Q: What does PET-OMat-S (machine-learned potential) give for an InZn3(001) slab (#63) (8.4 Å thick)?
A: The surface energy per unit area is 0.51 J/m^2.

Task: estimate the r²SCAN result for a neutral Te_S center in Ca3STe2 (#194) (36 atoms per supercell, pure elements as reference).
Answer: defect formation energy 0.75 eV

Task: estimate the r²SCAN result for an Ir_Sr center in tetragonal perovskite HfSrO3 (1 in every 6 substituted).
Answer: substitution energy 10.68 eV

Task: estimate the optB88-vdW result for a neutral V_W center in W2NbTaS8 (#187) (48 atoms per supercell, pure elements as reference) (remark: doubtful: it includes the strain energy of another functional's geometry).
Answer: defect formation energy 5.81 eV

Q: What does r²SCAN give for Sn2RhCo3Sc2 (#69)?
A: The bulk modulus B_0 is 138 GPa.

Task: estimate the HSE06 result for the (100) surface of FrK2CrO4 (I-42m) (6.4 Å film).
Answer: calculated energy gap 2.06 eV

Q: What does r2SCAN+rVV10 give for a neutral V_Sr center (site 1 of 2) in LaSr2NaS4 (#10) (32 atoms per supercell, pure elements as reference)?
A: The defect formation energy is 7.81 eV.

Task: estimate the RS-DDH result for a Li_In center in wolframite-type NbInO4 (1 in every 8 substituted).
Answer: calculated maximum bandgap in the neighbourhood of the Fermi energy 2.974 eV, calculated electronic gap between occupied and empty levels 2.320 eV, cell spin magnetic moment 2 μ_B and largest atomic spin magnetic moment 0.810 μ_B

Task: estimate the HSE06 result for Te substituting for Se in Ni3Bi2Se2 (I213) (1 in 8) (remark: doubtful: it includes the strain energy of another functional's geometry).
Answer: substitution energy 0.65 eV

Task: estimate the HSE06 result for L21 SnPd2Tm.
Answer: density of electronic states g(E) within roughly 0.2 eV on either side of the Fermi level 2.175 states/eV per atom, DOS spin polarization near E_F -83.13 % and largest atomic spin magnetic moment 1.778 μ_B

Task: estimate the r²SCAN result for a UOS(100) slab (#129) (5.6 Å thick) (remark: doubtful: the cell isn't fully relaxed).
Answer: largest atomic spin magnetic moment 1.878 μ_B

Q: What does r2SCAN+SOC give for Al6AuLa2Ge4 (#166)?
A: The calculated energy gap is 0.00 eV.